First-principles data

Within transition-state theory on r²SCAN+rVV10, the reaction O-H* + Ru(EtCp)2 → O-Ru(EtCp)* + EtCpH (Ru(EtCp)2 = bis(ethylcyclopentadienyl)ruthenium) at a full inhibitor layer of aniline (bound by aniline + OH* → C6H6N* + H2O; 4.6 per nm²), less one molecule per cell, on monoclinic HfO2(-111) hydroxylated to 2.3 OH/nm² at terminal sites and 2.3 OH/nm² at bridging sites (10 Pa gas pressure, 1.31 nm² cell) (remark: not checked against measurements; from a constrained structure, not a true saddle; with estimated vibrations) is found to have an Arrhenius parameter E_a for the rate constant from the adsorbed state at 250 °C of 6.29 eV, a log10 of the forward prefactor in s⁻¹ at 250 °C, with the adsorbed state as the initial state of 13.2, a decadic logarithm of the rate coefficient in s⁻¹ for reaction out of the adsorbed state at 250 °C of -47.5 and a log10 of the probability of reaction per gas-surface collision at 250 °C of -58.9.
Within transition-state theory on optB88-vdW//r²SCAN+rVV10, the reaction [C11H19O2]* + Ru(EtCp)2 → EtCp* + [C11H19O2]Ru(EtCp)* (Ru(EtCp)2 = bis(ethylcyclopentadienyl)ruthenium) at a full inhibitor layer of 2,2,6,6-tetramethyl-3,5-heptanedione (enol) (bound by Hthd → C11H19O2* + ½ H2; 1.7 per nm²) on pristine (100) surface of TiN (10 Pa gas pressure, 1.78 nm² cell) (remark: not checked against measurements; from a constrained structure, not a true saddle; its electronic state is in doubt; with estimated vibrations) is found to have an Arrhenius parameter E_a for the rate constant from the adsorbed state at 250 °C of 6.16 eV, a decadic logarithm of the rate coefficient in s⁻¹ for reaction out of the adsorbed state at 250 °C of -45.8 and a log10 of the probability of reaction per gas-surface collision at 250 °C of -56.5.
Within transition-state theory on r²SCAN+rVV10, the reaction Al(iBu)3 → AlC8H18* + C4H8* + H* (in which further bonds part too; Al(iBu)3 = triisobutylaluminium) on Cu (111), bare (10 Pa gas pressure, 1.48 nm² cell) (remark: this method missed its lab check on sticking probabilities; a lower path may exist) is found to have an Arrhenius parameter E_a for the rate constant from the adsorbed state at 250 °C of 0.78 eV, a log10 of the forward prefactor in s⁻¹ at 250 °C, with the adsorbed state as the initial state of 12.4, a decadic logarithm of the rate coefficient in s⁻¹ for reaction out of the adsorbed state at 250 °C of 4.8 and a log10 of the probability of reaction per gas-surface collision at 250 °C of 0.0.
The reaction Ru(dmbd)(CO)3 → RuC9H10O3* (in which its C bonds to the surface's O; Ru(dmbd)(CO)3 = tricarbonyl(2,3-dimethylbutadiene)ruthenium) on bare a-Al2O3 (10 Pa gas pressure, 1.11 nm² cell) was studied in transition-state theory on r²SCAN+rVV10 (remark: this method missed its lab check on sticking probabilities; one patch of a glass that a learned potential made), where its Arrhenius parameter E_a for the rate constant from the adsorbed state at 250 °C equals 0.47 eV, its log10 of the forward prefactor in s⁻¹ at 250 °C, with the adsorbed state as the initial state equals 13.0, its decadic logarithm of the rate coefficient in s⁻¹ for reaction out of the adsorbed state at 250 °C equals 8.5, its log10 of the back-reaction rate constant in s⁻¹ at 250 °C equals 7.9 and its log10 of the one-way (forward) rate per site in s⁻¹ at 250 °C, with no reverse reaction equals 3.9.
The reaction HfCl4 → HfCl4* (between the inhibitors) at a full inhibitor layer of (dimethylamino)trimethylsilane (bound by SiMe3(NMe2) → SiC5H14N* + ½ H2; 2.0 per nm²) on bare W(110) (1.48 nm² cell, gas at 10 Pa) was studied in transition-state theory on r²SCAN+rVV10 (remark: not checked against measurements; from a constrained structure, not a true saddle; the inhibitors move aside, over an unknown barrier; the top may be a constrained point on the way into the layer; with estimated vibrations), where its Arrhenius parameter E_a for the rate constant from the adsorbed state at 250 °C equals 0.23 eV and its log10 of the forward prefactor in s⁻¹ at 250 °C, with the adsorbed state as the initial state equals 11.6.
Within transition-state theory on rev-vdW-DF2//r²SCAN+rVV10, the reaction O-H* + HfCl4 → O-HfCl3* + HCl at a full inhibitor layer of (dimethylamino)trimethylsilane (bound by SiMe3(NMe2) → SiC3H9* + C2H6N*; 0.7 per nm²) on a-SiO2 in the dried state (surface concentration of free OH: 1.4/nm²) with Si sites that are strained and exposed (10 Pa gas pressure, 1.45 nm² cell) (remark: not checked against measurements; one patch of a glass that a learned potential made; the slab has a lower form; with estimated vibrations) is found to have an Arrhenius parameter E_a for the rate constant from the adsorbed state at 250 °C of 0.48 eV, a decadic logarithm of the rate coefficient in s⁻¹ for reaction out of the adsorbed state at 250 °C of 9.1, a log10 of the back-reaction rate constant in s⁻¹ at 250 °C of 9.9 and a log10 of the probability of reaction per gas-surface collision at 250 °C of -2.1.
Within transition-state theory on r²SCAN+rVV10, the reaction Hf(NMe2)4 → Hf(NMe2)3* + NMe2* (Hf(NMe2)4 = tetrakis(dimethylamido)hafnium) at a full inhibitor layer of octylphosphonic acid (bound by OctPO3H2 → PC8H18O3* + ½ H2; 5.7 per nm²) on Ru (0001), bare (10 Pa gas pressure, 1.57 nm² cell) (remark: not checked against measurements; a structure isn't fully relaxed; a surface atom is drawn up, over an unknown barrier; from a constrained structure, not a true saddle; with estimated vibrations) is found to have an Arrhenius parameter E_a for the rate constant from the adsorbed state at 250 °C of 7.20 eV, a log10 of the forward prefactor in s⁻¹ at 250 °C, with the adsorbed state as the initial state of 8.6, a decadic logarithm of the rate coefficient in s⁻¹ for reaction out of the adsorbed state at 250 °C of -60.8 and a log10 of the probability of reaction per gas-surface collision at 250 °C of -75.5.
The reaction MoO2Cl2 → MoO2Cl2* (between the inhibitors) at a full inhibitor layer of octylphosphonic acid (bound by OctPO3H2 → PC8H18O3* + ½ H2; 5.9 per nm²), less one molecule per cell, on bare Mo(110) (1.54 nm² cell, gas at 10 Pa) was studied in transition-state theory on optB88-vdW//r²SCAN+rVV10 (remark: not checked against measurements; from a constrained structure, not a true saddle; the reference layer relaxed to a lower form; the top may be a constrained point on the way into the layer; with estimated vibrations), where its Arrhenius parameter E_a for the rate constant from the adsorbed state at 400 °C equals 1.42 eV, its decadic logarithm of the rate coefficient in s⁻¹ for reaction out of the adsorbed state at 400 °C equals 1.2 and its log10 of the probability of reaction per gas-surface collision at 400 °C equals -9.0.